Computed values

| Compound | Symmetry | System | Functional | Average volume per atom [Å^3/atom] |
|---|---|---|---|---|
| Mg3Ir2RhSi3 | P-62m | - | HSE12s+SOC | 14.4 |
| CaCu2Sn2 | C2/m | -1% uniaxial strain along [001] | LDA | 20.0 |